Crystal  Symmetry  Method  Result
Hf3RhIrCuAl3  P-6  r²SCAN  hafnium electric field gradient (Vzz) 18.9 ×10²¹ V/m²; EFG asymmetry (Hf) 0.13; size of the Hf NMR quadrupolar coupling CQ 1536 MHz; position of the highest-frequency peak in the hafnium NQR spectrum 329 MHz
Sc2RhPt  P4/mmm  r²SCAN  platinum electric field gradient (Vzz) -1.90 ×10²¹ V/m²; EFG asymmetry (Pt) 0.00
Sc8RuIr2  C2/m  r²SCAN  iridium electric field gradient (Vzz) -22.9 ×10²¹ V/m²; EFG asymmetry (Ir) 0.83
Ca4PtAu3  Pmm2  r²SCAN  platinum electric field gradient (Vzz) -11.4 ×10²¹ V/m²; EFG asymmetry (Pt) 0.79
Ag3Au4Ge  I4/mmm  r²SCAN  gold electric field gradient (Vzz) -6.21 ×10²¹ V/m²; EFG asymmetry (Au) 0.96; size of the Au NMR quadrupolar coupling CQ 82.2 MHz; position of the highest-frequency peak in the gold NQR spectrum 47.0 MHz
Sc8PtAg2  C2/m  r²SCAN  platinum electric field gradient (Vzz) -11.6 ×10²¹ V/m²; EFG asymmetry (Pt) 0.56
MnIrPdAl  I-4m2  r²SCAN  iridium electric field gradient (Vzz) 11.1 ×10²¹ V/m²; EFG asymmetry (Ir) 0.00
OsBr6Cl  C2/c  r²SCAN+rVV10  osmium electric field gradient (Vzz) 20.0 ×10²¹ V/m²; EFG asymmetry (Os) 0.12; size of the Os NMR quadrupolar coupling CQ 415 MHz; position of the highest-frequency peak in the osmium NQR spectrum 208 MHz
PdAuIn2  P-3m1  r²SCAN  gold electric field gradient (Vzz) -33.1 ×10²¹ V/m²; EFG asymmetry (Au) 0.00
Mg2PdAu  P4/mmm  r²SCAN  gold electric field gradient (Vzz) 9.12 ×10²¹ V/m²; EFG asymmetry (Au) 0.00; size of the Au NMR quadrupolar coupling CQ 121 MHz; position of the highest-frequency peak in the gold NQR spectrum 60.3 MHz
VNi2Pt2  C2/c  r²SCAN  platinum electric field gradient (Vzz) -8.41 ×10²¹ V/m²; EFG asymmetry (Pt) 0.29
CsHgIn2Br8  R-3  r²SCAN+rVV10  mercury electric field gradient (Vzz) -0.26 ×10²¹ V/m²; EFG asymmetry (Hg) 0.05
La2Pd3AuGa4  P-4m2  r²SCAN  gold electric field gradient (Vzz) 5.16 ×10²¹ V/m²; EFG asymmetry (Au) 0.00
NiPtZn6  Fmmm  r²SCAN  platinum electric field gradient (Vzz) -11.6 ×10²¹ V/m²; EFG asymmetry (Pt) 0.16
NdOs4B4  P42/n  r²SCAN  osmium electric field gradient (Vzz) 18.2 ×10²¹ V/m²; EFG asymmetry (Os) 0.64; size of the Os NMR quadrupolar coupling CQ 378 MHz; position of the highest-frequency peak in the osmium NQR spectrum 202 MHz; EFG asymmetry (B) 0.45
CuIr2O6  P42/mnm  r²SCAN+U  iridium electric field gradient (Vzz) -19.1 ×10²¹ V/m²; EFG asymmetry (Ir) 0.05
SrPtSb  P63/mmc  r²SCAN+rVV10  platinum electric field gradient (Vzz) 22.5 ×10²¹ V/m²; EFG asymmetry (Pt) 0.00
MnAuGa  Immm  r²SCAN  gold electric field gradient (Vzz) 22.8 ×10²¹ V/m²; EFG asymmetry (Au) 0.37
NbPd6Au2  P42/mnm  r²SCAN  gold electric field gradient (Vzz) -10.7 ×10²¹ V/m²; EFG asymmetry (Au) 0.23
Y2MgIrO6  R3  r²SCAN  iridium electric field gradient (Vzz) -29.6 ×10²¹ V/m²; EFG asymmetry (Ir) 0.12
Li3AuI4  Pmn21  r²SCAN+rVV10  gold electric field gradient (Vzz) -4.76 ×10²¹ V/m²; EFG asymmetry (Au) 0.20; size of the Au NMR quadrupolar coupling CQ 63.0 MHz; position of the highest-frequency peak in the gold NQR spectrum 31.7 MHz
FeSnIrO6  P-31c  r²SCAN+U  iridium electric field gradient (Vzz) 9.79 ×10²¹ V/m²; EFG asymmetry (Ir) 0.00
Sr4AgAuN2  Amm2  r²SCAN  gold electric field gradient (Vzz) -15.5 ×10²¹ V/m²; EFG asymmetry (Au) 0.15; size of the Au NMR quadrupolar coupling CQ 205 MHz; position of the highest-frequency peak in the gold NQR spectrum 103 MHz
Ag2HgSiSe3S  Cm  r²SCAN+rVV10  mercury electric field gradient (Vzz) 35.0 ×10²¹ V/m²; EFG asymmetry (Hg) 0.06; size of the Hg NMR quadrupolar coupling CQ 327 MHz; position of the highest-frequency peak in the mercury NQR spectrum 164 MHz